Relaxed structures from a DFT study of these cases:
- an O vacancy with added H near the interface of monoclinic HfO2(001) on amorphous SiO2
- an O vacancy near the interface of monoclinic HfO2(001) on amorphous SiO2

They can include metastable forms and reference structures, such as a clean host or a free molecule. Learned potentials proposed many of the starting structures, and made any amorphous part.

A periodic cell (HHf50O177Si39, net moment 1 μB), relaxed in r2SCAN:
267
Lattice="11.4649 0 0 0.1224 11.5557 0 0 0 26.6217" pbc="T T T"
O 10.5 1.873 0.11
O 0.532 4.109 0.113
O 2.876 8.66 0.119
O 7.922 8.846 0.104
O 3.431 11.323 0.081
O 1.222 6.756 0.223
O 6.114 4.064 0.288
H 6.824 6.387 0.447
O 2.775 2.309 0.515
O 9.624 5.349 0.516
O 0.572 9.334 0.52
O 7.429 0.208 0.677
Hf 5.654 11.334 0.678
Hf 9.958 9.043 0.97
Hf 3.341 6.769 1.127
Hf 0.774 2.247 1.245
Hf 7.679 4.594 1.218
Hf 9.093 0.833 1.406
Hf 4.714 3.15 1.384
Hf 0.08 5.596 1.61
Hf 6.827 7.849 1.645
Hf 2.391 10.124 1.556
O 1.184 0.329 1.788
O 8.29 2.733 1.79
O 3.648 4.895 1.801
O 5.776 9.595 1.795
O 10.618 7.386 2.02
O 5.467 1.445 2.378
O 10.103 10.694 2.405
O 0.898 3.792 2.571
O 7.778 6.132 2.626
O 3.237 8.377 2.597
O 10.806 1.76 2.749
O 8.542 8.657 2.695
O 6.261 4.041 2.818
O 1.727 6.29 2.775
O 3.885 10.966 2.754
O 3.509 2.832 3.242
O 8.15 0.59 3.3
O 10.351 5.147 3.268
O 1.231 9.754 3.285
O 5.823 7.512 3.429
Hf 0.199 0.012 3.665
Hf 7.143 2.323 3.664
Hf 2.621 4.598 3.719
Hf 9.47 6.989 3.735
Hf 4.845 9.325 3.709
Hf 3.981 1.041 4.035
Hf 8.658 10.309 4.077
Hf 10.853 3.357 4.173
Hf 6.32 5.662 4.217
Hf 1.757 7.952 4.155
O 1.934 0.775 4.417
O 6.644 10.025 4.415
O 8.849 3.068 4.507
O 4.312 5.364 4.509
O 11.227 7.56 4.576
O 5.87 1.323 5.033
O 10.539 10.55 5.047
O 1.309 3.63 5.12
O 8.23 5.937 5.188
O 3.647 8.245 5.158
O 11.142 1.47 5.341
O 4.374 10.716 5.331
O 6.599 3.787 5.394
O 2.046 6.08 5.409
O 8.939 8.398 5.363
O 3.595 2.038 5.913
O 1.359 8.98 5.932
O 8.271 11.287 5.917
O 10.498 4.371 5.987
O 5.944 6.612 6.06
Hf 1.59 1.732 6.29
Hf 10.842 8.621 6.347
Hf 6.273 10.96 6.282
Hf 8.48 4.058 6.367
Hf 3.916 6.354 6.382
Hf 9.894 0.41 6.709
Hf 5.317 2.743 6.72
Hf 3.116 9.654 6.742
Hf 0.772 5.061 6.8
Hf 7.7 7.344 6.808
O 2.141 11.443 7.044
O 8.962 2.226 7.128
O 4.367 4.531 7.147
O 6.707 9.124 7.09
O 11.31 6.856 7.239
O 10.878 10.274 7.647
O 6.208 1.038 7.654
O 1.653 3.348 7.721
O 8.576 5.645 7.807
O 4.001 7.955 7.77
O 0.097 1.286 7.949
O 4.776 10.519 7.927
O 7.014 3.621 8.003
O 2.442 5.917 8.041
O 9.346 8.193 8.027
O 8.822 0.077 8.518
O 4.281 2.428 8.547
O 2.007 9.297 8.508
O 11.159 4.709 8.64
O 6.663 7.033 8.692
Hf 7.91 1.868 8.908
Hf 5.663 8.807 8.941
Hf 1.088 11.11 8.877
Hf 3.322 4.205 8.979
Hf 10.229 6.514 9.078
Hf 4.703 0.593 9.286
Hf 0.162 2.887 9.377
Hf 9.38 9.828 9.358
Hf 7.102 5.202 9.452
Hf 2.494 7.557 9.456
O 2.706 0.246 9.67
O 7.39 9.536 9.718
O 9.635 2.437 9.869
O 5.093 4.886 9.864
O 0.53 7.103 9.922
O 11.261 10.123 10.205
O 6.59 0.835 10.252
O 2.026 3.167 10.308
O 8.966 5.389 10.434
O 4.429 7.73 10.394
O 0.459 0.987 10.545
O 7.334 3.289 10.543
O 5.134 10.228 10.511
O 2.826 5.598 10.637
O 9.688 7.926 10.715
O 4.317 1.608 11.076
O 2.112 8.845 11.108
O 8.965 10.956 11.133
O 11.254 3.854 11.269
Hf 2.312 1.2 11.532
O 6.708 6.106 11.52
Hf 9.217 3.618 11.604
Hf 4.703 5.914 11.634
Hf 7.059 10.453 11.6
Hf 0.116 8.256 11.706
Hf 6.13 2.188 11.797
Hf 10.748 11.534 11.831
Hf 3.856 9.462 11.904
Hf 1.558 4.581 12.033
Hf 8.413 7.016 12.363
O 7.53 8.749 12.357
O 3.031 11.14 12.363
O 5.002 3.841 12.491
O 1.462 6.884 12.572
O 10.993 9.834 12.712
O 9.636 1.65 12.803
O 7.208 0.659 12.881
O 2.534 2.878 12.85
O 4.009 7.71 13.007
O 0.693 0.654 13.142
O 7.602 3.066 13.057
O 9.361 4.918 13.111
O 10.48 7.064 13.149
O 5.464 10.491 13.087
O 3.284 5.39 13.272
Si 3.994 3.082 13.545
O 4.769 1.576 13.616
Si 2.714 6.883 13.591
Si 8.244 1.698 13.654
O 0.487 4.781 13.66
Si 10.599 5.588 13.934
Si 5.027 0.025 14.246
O 8.056 6.918 14.338
O 1.596 9.816 14.257
Si 0.831 11.285 14.46
O 3.88 3.513 15.052
O 2.296 7.396 15.072
O 3.93 10.985 15.085
O 10.788 11.028 15.056
O 8.195 1.669 15.278
O 6.131 0.234 15.395
O 10.436 5.438 15.537
Si 1.587 8.786 15.525
O 8.932 9.117 15.517
O 1.534 0.414 15.698
Si 8.19 7.67 15.74
O 11.494 8.617 15.898
Si 10.33 9.762 15.977
Si 6.881 1.378 16.239
Si 2.896 11.104 16.304
O 5.986 2.733 16.434
O 6.725 7.877 16.37
Si 4.593 3.581 16.486
O 2.396 9.593 16.691
O 4.762 5.16 16.772
O 8.973 6.899 16.963
Si 10.225 5.887 17.07
O 3.51 2.967 17.505
O 10.223 10.285 17.486
O 3.424 0.308 17.56
O 0.072 6.653 17.629
O 4.529 7.722 17.61
O 7.202 0.774 17.703
Si 6.044 8.319 17.75
Si 4.143 6.165 17.89
O 6.291 9.904 17.861
O 2.555 6.014 18.031
O 10.008 4.672 18.165
Si 3.07 1.68 18.36
O 1.493 1.68 18.673
Si 7.023 11.071 18.712
Si 1.174 6.382 18.769
O 6.604 7.675 19.145
Si 10.058 10.552 19.056
O 4.859 5.694 19.26
O 10.735 0.345 19.431
O 8.46 10.656 19.359
Si 10.698 4.362 19.631
O 3.97 1.732 19.682
O 0.647 5.156 19.683
O 1.365 7.694 19.677
Si 0.373 1.45 19.825
O 10.998 2.815 19.944
O 10.757 9.354 19.902
O 5.949 11.385 19.875
Si 6.078 6.421 20.022
O 7.302 5.401 20.232
Si 0.736 8.914 20.505
O 1.819 10.132 20.456
Si 4.82 0.799 20.68
O 9.754 4.853 20.849
O 1.173 1.009 21.188
O 5.833 1.746 21.491
Si 8.286 5.031 21.462
O 5.452 6.82 21.475
O 3.679 0.008 21.555
Si 2.197 11.253 21.582
O 5.161 4.202 22.025
O 7.714 3.643 22.134
O 0.544 8.502 22.066
Si 6.225 3.023 22.375
O 8.281 6.281 22.516
Si 5.045 5.721 22.593
O 1.725 10.631 23.025
O 3.609 5.925 23.252
Si 0.754 9.36 23.419
O 6.086 5.826 23.825
O 6.073 2.451 23.894
Si 7.465 6.634 23.887
O 10.793 9.855 23.973
O 7.162 8.181 24.223
O 10.131 0.752 24.338
O 11.339 3.024 24.44
O 1.838 4.749 24.538
O 8.289 10.443 24.5
O 3.516 1.465 24.58
O 1.348 8.426 24.602
Si 3.357 5.232 24.708
O 10.84 5.556 24.787
Si 9.813 10.811 24.811
Si 4.835 2.412 24.913
O 4.226 3.894 24.981
Si 0.42 4.392 25.12
O 8.291 5.983 25.102
Si 11.113 1.648 25.215
Si 7.289 9.42 25.279
O 1.126 1.06 25.683
Si 9.736 6.238 25.745
O 5.939 10.193 25.675
O 3.686 6.226 25.9
Si 2.761 1.105 25.974
O 10.165 7.753 26.004
Si 1.378 8.255 26.202
O 5.204 1.757 26.369
O 9.967 10.803 26.43

A periodic cell (HHf50O177Si39, charge -1), relaxed in r2SCAN:
267
Lattice="11.4649 0 0 0.1224 11.5557 0 0 0 26.6217" pbc="T T T"
O 10.523 1.858 0.115
O 0.561 4.072 0.13
O 7.966 8.916 0.149
O 3.44 11.269 0.072
O 1.196 6.705 0.215
O 2.919 8.578 0.191
O 6.081 4.127 0.291
H 7.256 6.445 0.4
O 2.785 2.246 0.526
O 9.664 5.31 0.506
O 0.613 9.303 0.527
O 7.429 0.185 0.726
Hf 5.654 11.31 0.735
Hf 9.98 9.034 0.975
Hf 7.671 4.624 1.211
Hf 3.417 6.694 1.233
Hf 0.792 2.236 1.257
Hf 9.096 0.847 1.425
Hf 4.718 3.162 1.395
Hf 0.09 5.59 1.614
Hf 2.41 10.091 1.581
O 3.405 4.716 1.729
Hf 6.884 7.827 1.702
O 1.203 0.313 1.798
O 8.286 2.739 1.783
O 5.775 9.529 1.815
O 5.263 6.682 1.918
O 10.625 7.369 2.022
O 5.478 1.438 2.393
O 10.122 10.714 2.414
O 0.88 3.771 2.598
O 7.817 6.105 2.658
O 3.241 8.39 2.657
O 8.61 8.681 2.704
O 3.945 10.957 2.729
O 10.81 1.754 2.754
O 6.241 4.053 2.8
O 1.742 6.296 2.791
O 8.172 0.617 3.327
O 3.563 2.829 3.314
O 10.37 5.158 3.296
O 1.232 9.751 3.299
Hf 0.204 0.009 3.662
Hf 7.129 2.358 3.661
Hf 2.6 4.563 3.713
Hf 4.894 9.291 3.727
Hf 9.457 6.996 3.752
Hf 4.003 1.013 4.042
Hf 6.249 5.811 4.094
Hf 8.675 10.326 4.074
Hf 10.844 3.36 4.176
Hf 1.765 7.947 4.165
O 1.946 0.772 4.418
O 4.266 5.483 4.42
O 6.656 10.092 4.406
O 8.847 3.081 4.502
O 11.228 7.577 4.584
O 5.876 1.318 5.045
O 1.305 3.62 5.137
O 10.552 10.557 5.061
O 8.209 5.946 5.185
O 3.677 8.235 5.172
O 11.147 1.47 5.346
O 4.378 10.709 5.336
O 6.583 3.779 5.373
O 2.025 6.082 5.427
O 8.951 8.42 5.38
O 3.602 2.004 5.943
O 1.375 8.976 5.948
O 8.284 11.284 5.94
O 10.489 4.377 5.994
O 5.919 6.6 6.033
Hf 1.598 1.731 6.286
Hf 8.446 4.084 6.33
Hf 10.844 8.632 6.346
Hf 6.284 10.982 6.276
Hf 3.906 6.363 6.368
Hf 9.899 0.427 6.709
Hf 5.324 2.752 6.701
Hf 3.126 9.659 6.74
Hf 0.76 5.063 6.797
Hf 7.678 7.351 6.76
O 2.133 11.438 7.049
O 8.954 2.242 7.125
O 4.332 4.522 7.108
O 6.683 9.127 7.071
O 11.305 6.862 7.245
O 6.215 1.052 7.662
O 1.649 3.353 7.73
O 10.879 10.285 7.658
O 8.568 5.662 7.8
O 3.996 7.958 7.775
O 4.775 10.534 7.932
O 0.099 1.295 7.957
O 7.002 3.643 7.992
O 2.438 5.926 8.048
O 9.337 8.206 8.027
O 8.829 0.095 8.531
O 2.013 9.307 8.52
O 4.295 2.445 8.56
O 11.154 4.717 8.65
O 6.649 7.04 8.673
Hf 7.91 1.885 8.891
Hf 5.662 8.815 8.926
Hf 1.088 11.114 8.876
Hf 3.316 4.208 8.964
Hf 10.22 6.526 9.063
Hf 4.706 0.606 9.279
Hf 9.38 9.838 9.348
Hf 0.161 2.896 9.373
Hf 7.1 5.217 9.428
Hf 2.49 7.561 9.447
O 2.706 0.261 9.672
O 7.387 9.547 9.71
O 5.088 4.909 9.847
O 9.633 2.449 9.874
O 0.522 7.119 9.921
O 11.259 10.126 10.213
O 6.592 0.842 10.253
O 2.025 3.174 10.313
O 8.958 5.402 10.434
O 4.423 7.739 10.395
O 7.327 3.303 10.533
O 5.132 10.235 10.51
O 0.457 0.993 10.552
O 2.82 5.602 10.636
O 9.68 7.934 10.721
O 4.318 1.609 11.085
O 2.107 8.855 11.113
O 8.963 10.957 11.139
O 11.252 3.864 11.273
Hf 2.313 1.207 11.529
O 6.705 6.121 11.518
Hf 9.213 3.634 11.592
Hf 4.702 5.928 11.616
Hf 7.054 10.461 11.591
Hf 0.113 8.268 11.7
Hf 6.131 2.197 11.786
Hf 10.744 11.539 11.83
Hf 3.85 9.47 11.896
Hf 1.558 4.587 12.025
Hf 8.411 7.027 12.351
O 7.523 8.756 12.357
O 3.024 11.147 12.369
O 5.001 3.848 12.482
O 1.458 6.896 12.572
O 10.994 9.844 12.723
O 9.633 1.653 12.807
O 7.201 0.668 12.882
O 2.533 2.884 12.854
O 4.007 7.725 13.008
O 7.601 3.076 13.051
O 9.362 4.925 13.114
O 5.46 10.499 13.087
O 0.681 0.658 13.155
O 10.477 7.074 13.151
O 3.287 5.4 13.264
Si 3.995 3.092 13.539
O 4.768 1.586 13.623
Si 8.239 1.707 13.648
Si 2.715 6.891 13.583
O 0.492 4.792 13.661
Si 10.602 5.597 13.928
Si 5.023 0.033 14.241
O 8.049 6.926 14.338
O 1.594 9.818 14.263
Si 0.819 11.281 14.464
O 3.892 3.535 15.046
O 2.303 7.395 15.071
O 3.927 10.995 15.087
O 10.784 11.017 15.082
O 8.185 1.68 15.275
O 6.126 0.235 15.396
O 10.446 5.45 15.536
Si 1.591 8.782 15.524
O 8.932 9.107 15.553
O 1.524 0.411 15.706
Si 8.18 7.661 15.746
O 11.499 8.603 15.9
Si 10.337 9.746 15.998
Si 6.877 1.378 16.237
Si 2.89 11.104 16.304
O 5.977 2.729 16.45
O 6.716 7.874 16.38
Si 4.586 3.581 16.487
O 2.398 9.59 16.691
O 4.754 5.157 16.795
O 8.948 6.869 16.969
Si 10.216 5.878 17.07
O 3.491 2.959 17.491
O 10.25 10.253 17.516
O 3.415 0.302 17.566
O 4.517 7.723 17.614
O 7.21 0.766 17.698
O 11.505 6.665 17.655
Si 6.034 8.314 17.761
Si 4.121 6.17 17.899
O 6.289 9.898 17.875
O 2.53 6.026 18.021
O 10.015 4.647 18.152
Si 3.067 1.677 18.36
O 1.492 1.677 18.688
Si 7.028 11.07 18.714
Si 1.157 6.388 18.779
Si 10.067 10.542 19.079
O 6.582 7.667 19.158
O 4.815 5.705 19.28
O 10.736 0.342 19.443
O 8.464 10.652 19.362
Si 10.691 4.354 19.63
O 3.979 1.74 19.673
O 0.639 5.152 19.686
O 1.356 7.693 19.694
Si 0.374 1.446 19.843
O 5.959 11.399 19.878
O 10.998 2.811 19.959
Si 6.048 6.415 20.039
O 10.758 9.357 19.951
O 7.266 5.381 20.222
Si 0.743 8.911 20.541
O 1.826 10.128 20.471
Si 4.827 0.814 20.681
O 9.73 4.857 20.827
O 1.175 1.002 21.202
O 3.686 0.018 21.55
O 5.835 1.767 21.488
Si 8.266 5.042 21.453
O 5.436 6.818 21.492
Si 2.207 11.25 21.598
O 7.711 3.658 22.145
O 5.159 4.209 22.059
O 0.579 8.491 22.099
Si 6.225 3.03 22.399
O 8.26 6.32 22.468
Si 5.051 5.73 22.633
O 1.755 10.623 23.041
O 3.628 5.941 23.31
Si 0.791 9.348 23.46
O 6.115 5.838 23.838
O 6.088 2.427 23.904
Si 7.503 6.636 23.89
O 10.825 9.847 23.991
O 10.149 0.746 24.336
O 7.21 8.168 24.286
O 11.361 3.014 24.451
O 8.314 10.444 24.51
O 3.547 1.434 24.601
O 1.882 4.706 24.563
O 1.404 8.426 24.636
Si 3.387 5.222 24.763
O 10.907 5.559 24.801
Si 9.84 10.806 24.827
Si 4.857 2.389 24.941
O 4.258 3.874 24.979
O 8.373 5.905 25.016
Si 0.458 4.374 25.143
Si 11.133 1.634 25.221
Si 7.324 9.433 25.325
O 1.141 1.019 25.661
Si 9.769 6.212 25.745
O 5.96 10.192 25.704
Si 2.768 1.057 25.98
O 3.72 6.203 25.956
O 10.14 7.74 26.005
Si 1.427 8.202 26.239
O 5.238 1.75 26.397
O 10.006 10.806 26.439

A periodic cell (HHf50O177Si39, charge +3), relaxed in r2SCAN:
267
Lattice="11.4649 0 0 0.1224 11.5557 0 0 0 26.6217" pbc="T T T"
O 10.6 1.87 0.091
O 2.69 8.635 0.136
O 3.532 11.368 0.092
O 0.554 4.1 0.199
O 9.74 5.458 0.307
O 1.236 6.702 0.268
O 6.886 5.97 0.445
O 2.797 2.309 0.582
O 0.524 9.387 0.63
Hf 5.673 11.281 0.717
O 7.444 0.117 0.769
Hf 9.969 9.099 0.997
Hf 3.076 6.826 1.214
Hf 0.781 2.237 1.308
Hf 9.14 0.802 1.371
Hf 8.246 4.659 1.518
Hf 2.37 10.119 1.535
Hf 4.56 3.126 1.568
Hf 11.505 5.555 1.638
Hf 6.935 7.823 1.572
O 8.317 2.703 1.665
O 5.792 9.466 1.709
O 1.203 0.325 1.796
O 3.574 4.91 1.842
O 10.532 7.351 2.03
O 10.091 10.655 2.402
O 5.4 1.42 2.478
O 6.296 4.024 2.587
O 3.187 8.353 2.583
O 10.78 1.706 2.733
O 0.799 3.809 2.658
O 7.771 6.213 2.706
O 8.475 8.656 2.654
O 3.941 10.882 2.735
O 1.626 6.271 2.812
O 9.955 4.918 2.901
O 5.616 7.348 3.094
O 3.421 2.786 3.235
O 8.156 0.604 3.285
O 1.229 9.741 3.289
Hf 7.07 2.272 3.654
Hf 4.837 9.248 3.687
Hf 0.316 11.536 3.691
Hf 2.545 4.593 3.794
Hf 9.418 7.019 3.799
Hf 3.959 0.955 4.097
Hf 8.619 10.333 4.098
Hf 10.792 3.27 4.213
Hf 6.245 5.639 4.193
Hf 1.714 7.958 4.202
O 1.913 0.735 4.426
O 6.62 9.935 4.383
O 8.784 3.034 4.468
O 4.278 5.278 4.51
O 11.203 7.449 4.59
O 5.861 1.297 5.047
O 10.515 10.543 5.041
O 1.268 3.602 5.149
O 3.619 8.233 5.127
O 8.184 5.927 5.168
O 11.112 1.476 5.323
O 6.543 3.784 5.305
O 8.921 8.399 5.323
O 4.364 10.691 5.314
O 2.034 6.058 5.404
O 3.571 2.025 5.897
O 10.441 4.446 5.869
O 5.893 6.692 5.917
O 1.316 8.963 5.931
O 8.232 11.275 5.892
Hf 1.569 1.715 6.33
Hf 6.239 10.933 6.312
Hf 8.428 4.048 6.354
Hf 3.884 6.335 6.402
Hf 10.804 8.601 6.385
Hf 9.861 0.396 6.742
Hf 5.292 2.731 6.744
Hf 0.73 5.044 6.834
Hf 7.654 7.328 6.824
Hf 3.09 9.638 6.769
O 2.127 11.425 7.04
O 8.953 2.232 7.105
O 6.694 9.117 7.086
O 4.381 4.541 7.151
O 11.299 6.852 7.25
O 6.171 1.008 7.648
O 10.846 10.246 7.644
O 1.624 3.323 7.723
O 3.972 7.931 7.75
O 8.532 5.622 7.774
O 0.068 1.256 7.936
O 4.744 10.492 7.92
O 6.977 3.595 7.959
O 2.409 5.886 8.028
O 9.304 8.17 7.998
O 8.781 0.06 8.495
O 4.246 2.416 8.525
O 1.98 9.279 8.498
O 11.1 4.673 8.59
O 6.598 6.998 8.626
Hf 7.884 1.858 8.918
Hf 1.067 11.094 8.905
Hf 3.301 4.198 9.004
Hf 5.629 8.795 8.962
Hf 10.194 6.5 9.096
Hf 4.666 0.583 9.31
Hf 0.13 2.869 9.402
Hf 9.347 9.802 9.389
Hf 7.068 5.188 9.466
Hf 2.462 7.539 9.487
O 2.673 0.245 9.668
O 7.355 9.508 9.718
O 9.605 2.414 9.858
O 5.066 4.863 9.864
O 0.501 7.059 9.93
O 6.564 0.837 10.246
O 11.238 10.12 10.203
O 2.005 3.17 10.311
O 8.946 5.364 10.392
O 4.411 7.728 10.377
O 0.433 0.985 10.548
O 7.307 3.284 10.525
O 5.104 10.229 10.51
O 2.812 5.603 10.636
O 9.66 7.932 10.68
O 4.286 1.611 11.068
O 2.09 8.826 11.1
O 8.94 10.952 11.116
O 11.225 3.85 11.247
O 6.69 6.106 11.482
Hf 2.28 1.209 11.564
Hf 9.189 3.608 11.612
Hf 7.028 10.464 11.616
Hf 4.68 5.901 11.655
Hf 11.549 8.245 11.719
Hf 6.099 2.187 11.812
Hf 3.838 9.46 11.92
Hf 10.723 11.532 11.853
Hf 1.534 4.583 12.053
O 2.996 11.131 12.34
Hf 8.359 7.022 12.412
O 7.495 8.761 12.36
O 4.982 3.854 12.485
O 1.434 6.876 12.585
O 10.955 9.819 12.703
O 9.611 1.657 12.79
O 7.191 0.662 12.875
O 2.523 2.887 12.87
O 7.581 3.064 13.046
O 3.997 7.679 12.98
O 0.676 0.65 13.146
O 9.316 4.933 13.091
O 10.432 7.068 13.13
O 5.43 10.515 13.085
O 3.251 5.379 13.272
O 4.755 1.597 13.613
Si 3.983 3.111 13.574
O 0.431 4.765 13.638
Si 2.695 6.879 13.601
Si 8.225 1.699 13.662
Si 10.559 5.594 13.924
Si 5.012 0.045 14.265
O 1.588 9.829 14.253
O 7.97 6.918 14.351
Si 0.821 11.295 14.484
O 10.771 11.018 15.047
O 3.925 3.574 15.071
O 2.306 7.414 15.071
O 3.905 11.017 15.088
O 8.19 1.672 15.277
O 6.125 0.252 15.398
O 10.413 5.482 15.516
Si 1.587 8.801 15.528
O 8.933 9.08 15.487
O 1.517 0.428 15.718
Si 8.135 7.674 15.762
O 11.495 8.61 15.881
Si 10.318 9.741 15.965
Si 6.882 1.386 16.258
Si 2.886 11.125 16.329
O 6.69 7.949 16.402
O 6.003 2.747 16.453
Si 4.618 3.607 16.524
O 2.388 9.609 16.694
O 4.79 5.173 16.872
O 8.891 6.856 16.965
Si 10.175 5.885 17.059
O 3.523 2.971 17.512
O 10.189 10.249 17.474
O 3.431 0.317 17.582
O 4.487 7.746 17.623
O 7.206 0.769 17.712
O 11.441 6.69 17.661
Si 5.996 8.345 17.794
O 2.481 6.043 17.94
Si 4.075 6.2 17.916
O 6.236 9.926 17.957
O 10.001 4.611 18.084
Si 3.092 1.695 18.382
O 1.514 1.696 18.687
Si 1.125 6.379 18.744
Si 7.027 11.092 18.753
Si 10.056 10.534 19.043
O 6.538 7.661 19.184
O 10.761 0.316 19.39
O 4.667 5.791 19.371
O 8.466 10.656 19.376
Si 10.685 4.318 19.551
O 0.629 5.117 19.629
O 3.997 1.763 19.707
O 1.35 7.656 19.699
Si 0.37 1.437 19.803
O 10.97 2.785 19.926
O 10.753 9.338 19.897
O 6.014 11.475 19.954
Si 5.978 6.421 20.054
O 7.147 5.314 20.175
Si 0.728 8.897 20.495
O 1.822 10.106 20.459
Si 4.82 0.833 20.729
O 9.695 4.841 20.722
O 1.155 0.998 21.181
Si 8.24 5.028 21.327
O 3.667 0.013 21.563
O 5.489 6.811 21.579
Si 2.189 11.251 21.558
O 5.755 1.767 21.664
O 7.721 3.686 22.135
O 0.525 8.507 22.071
O 5.165 4.226 22.262
O 8.284 6.376 22.278
Si 6.262 3.044 22.467
Si 5.169 5.764 22.756
O 1.719 10.654 23.024
Si 0.758 9.384 23.398
O 3.817 5.99 23.582
Si 7.636 6.824 23.68
O 6.326 5.902 23.918
O 6.235 2.554 24.043
O 7.2 8.342 24.036
O 10.789 9.878 23.982
O 10.229 0.819 24.33
O 0.125 3.058 24.47
O 8.31 10.591 24.502
O 1.345 8.472 24.608
O 3.716 1.671 24.747
O 11.2 5.604 24.738
O 8.672 6.396 24.828
Si 9.855 10.891 24.786
O 2.215 4.658 24.96
Si 3.676 5.323 25.043
Si 5.065 2.529 25.126
Si 11.25 1.673 25.196
Si 0.677 4.39 25.201
Si 7.343 9.484 25.186
O 4.65 4.066 25.505
Si 10.056 6.368 25.566
O 1.236 1.022 25.653
O 5.994 10.195 25.695
Si 2.833 1.148 26
O 10.65 7.826 25.988
H 6.55 5.876 26.161
O 4.025 6.398 26.175
Si 1.106 8.245 26.188
O 9.971 10.845 26.425
O 5.454 1.941 26.602
O 8.035 8.758 26.584
